First-principles data

compound, symmetry, case, method, remark, result
amorphous Ru₄₆W₂₈N₂₆ with one added La atom, -, "relaxation started from the biggest holes in the network, averaged over sites", DFT-r2SCAN, "not checked against measurements; a learned potential made the glass; an estimate, as the glass settled further at some sites", E_sol (ref. bulk La) -2.16 eV
VN, P-6m2, "dissolved Au, rich limits set by the pure elements or spontaneous vacancies, ignoring other compounds", PBEsol on r2SCAN geometries, the same calculation in r2SCAN missed its lab check; this route is in doubt, "activation energy for V-vacancy-mediated diffusion at equilibrium under V-rich conditions, referenced to the most stable site 7.27 eV; activation energy for N-vacancy-mediated diffusion at equilibrium under V-rich conditions, referenced to the most stable site 5.34 eV; activation energy for V-vacancy-mediated diffusion at equilibrium under N-rich conditions, referenced to the most stable site 4.52 eV; activation energy for N-vacancy-mediated diffusion at equilibrium under N-rich conditions, referenced to the most stable site 13.61 eV"
silicon nitride wet-etch step in which aqueous H₃O⁺ breaks the Si-N bond of the model cluster Si(OH)₃-NHSiH₃ by acid hydrolysis, -, "1 M etchant, 2 more waters treated explicitly, associative channel", ωB97M-V/SMD//B3LYP-D4, this method missed its lab check, "relative Gibbs energy of the pre-reactive complex (25 °C, separated reactants as zero) 15.2 kJ/mol; G_rel of the 1st TS (forming Si–O bond, 25 °C, zero at separated reactants) 23.6 kJ/mol; relative Gibbs energy of the intermediate adduct (25 °C, separated reactants taken as zero) 5.9 kJ/mol; ΔG‡ of the second TS (Si–N scission with H transfer, 25 °C) measured from the separated reactants 34.3 kJ/mol; Gibbs free energy change from the separated reactants to the product complex at 25 °C -43.4 kJ/mol"
wurtzite ZnO, -, "Rh on the Zn site, charge +2, spin 1/2, about Cs symmetry, nucleus: O with 1 Rh at 1.93 Å and 3 Zn at 2.00 to 2.09 Å, 1.93 Å from the atom with the most spin, mean of 2 alike", PBEsol on HSE06 geometries, -, isotropic ¹⁷O HFCC -27.8 MHz; ¹⁷O anisotropic hfi parameter (A∥ − a)/2 -20.2 MHz; eQV_zz/h at the ¹⁷O nucleus 4.71 MHz; site spin magnetisation (Voronoi-cell integration) 0.123 electrons
zinc blende SiGe, -, "Pd on the Si site, an ordered alloy, charge -1, spin 1/2, about C1 symmetry, nucleus: Ge with 3 Si at 2.36 to 2.40 Å and 1 Pd at 2.39 Å, 2.39 Å from the atom with the most spin", DFT-HSE06, "not the lowest state that a search found; the ground state is unsure; sensitive to the k-mesh; rough, as it's sensitive to the k-mesh; the isotropic part lacks core polarization", ⁷³Ge A-tensor principal component with the smallest absolute value -23.9 MHz; germanium-73 hyperfine tensor eigenvalue with the middle absolute value -24.4 MHz; germanium-73 hyperfine interaction along the principal axis of strongest coupling -37.7 MHz
"a-SiOC (9 at.% C, H-free, Si₄₂C₁₀O₆₄ supercell)", -, "reaction Si-O + CH3OH → Si-OCH3 + H-O of one molecule with one Si-O bond, single representative site, Si-O length 1.66 Å, attacked Si coordination 3 O + 1 C, leaving O coordination 2 Si, Si-O-Si angle 129 deg, intact molecule beside the bond", r2SCAN+rVV10, the glass is a bond-switching model, Si–O distance (attacked atom to leaving atom) 1.65 Å; distance between the attacked Si and the O of the molecule 4.28 Å; r(O_mol···H_transferred) 0.97 Å; distance d(O–H) between the leaving and transferred atoms 3.49 Å
RP-phase Sr₅Ti₄O₁₃ co-doped with 1 La at the Sr site and 1 Al at the Ti site per 2 f.u., -, "most stable ordering found, fully relaxed to zero stress, space group C2, a ≤ b in the undistorted Ruddlesden-Popper cell", PBEsol on r2SCAN+rVV10 geometries, not checked against measurements, average a-axis dynamical effective charge of strontium 2.47 e; site-averaged b-axis Born effective charge of strontium 2.49 e; Born effective charge along c averaged over all Sr ions 2.70 e; average a-axis dynamical effective charge of lanthanum 4.38 e; site-averaged b-axis Born effective charge of lanthanum 4.12 e; Born effective charge along c averaged over all La ions 4.03 e
a Si vacancy with added 3 H near the interface of nitrided SiO2 on 4H-SiC(11-20), -, 2.2 Å into the 4H-SiC from interface 1, DFT-r2SCAN, one site in one model; the defect moves or rebonds away from this site; not checked against measurements, binding energy (positive if bound) relative to 3 separate atoms of interstitial H 6.8 Å into the 4H-SiC (Fermi level at the VBM of 4H-SiC) 6.14 eV